Calculated properties

r2SCAN gives NiPd3Ga4 (R3) (remark: metallic, and in good metals electrons carry most of the heat) a B/G of 2.62, a vl of 4.87 km s⁻¹, a shear wave velocity of 2.45 km s⁻¹, a mean sound velocity vm of 2.75 km s⁻¹, a θD of 338 K and a κL,min of 0.93 W m⁻¹ K⁻¹. r2SCAN predicts that Sc2TiIn (Cmcm, No. 63) (remark: metallic, and in good metals electrons carry most of the heat) has a B/G of 1.78, a vl of 5.18 km s⁻¹, a shear wave velocity of 2.94 km s⁻¹, a mean sound velocity vm of 3.26 km s⁻¹, a θD of 348 K and a κL,min of 0.79 W m⁻¹ K⁻¹. r2SCAN predicts that Ca7RhN6 (Ibam) has a B/G of 1.82, a vl of 6.68 km s⁻¹, a shear wave velocity of 3.76 km s⁻¹, a mean sound velocity vm of 4.18 km s⁻¹, a θD of 494 K and a κL,min of 1.2 W m⁻¹ K⁻¹. r2SCAN predicts that TaNiB3 (Cmcm, No. 63) (remark: metallic, and in good metals electrons carry most of the heat) has a B/G of 2.33, a vl of 6.69 km s⁻¹, a shear wave velocity of 3.49 km s⁻¹, a mean sound velocity vm of 3.91 km s⁻¹, a θD of 564 K and a κL,min of 1.8 W m⁻¹ K⁻¹. r2SCAN predicts that Ca2Mg(CO3)3 (P31c, No. 159) has a B/G of 2.97, a vl of 6.92 km s⁻¹, a shear wave velocity of 3.34 km s⁻¹, a mean sound velocity vm of 3.75 km s⁻¹, a θD of 498 K and a κL,min of 1.5 W m⁻¹ K⁻¹. r2SCAN gives NaCa4(BO3)3 (Ama2, No. 40) a B/G of 2.25, a vl of 7.09 km s⁻¹, a shear wave velocity of 3.74 km s⁻¹, a mean sound velocity vm of 4.19 km s⁻¹, a θD of 554 K and a κL,min of 1.6 W m⁻¹ K⁻¹. r2SCAN+rVV10 gives Nb2NiSe2S4 (C2/m, No. 12) a B/G of 1.93, a vl of 3.96 km s⁻¹, a shear wave velocity of 2.19 km s⁻¹, a mean sound velocity vm of 2.44 km s⁻¹, a θD of 269 K and a κL,min of 0.63 W m⁻¹ K⁻¹. r2SCAN+rVV10 gives C10H9BrCuNS (P-1, No. 2) a B/G of 2.58, a vl of 2.94 km s⁻¹, a shear wave velocity of 1.49 km s⁻¹, a mean sound velocity vm of 1.67 km s⁻¹, a θD of 223 K and a κL,min of 0.66 W m⁻¹ K⁻¹.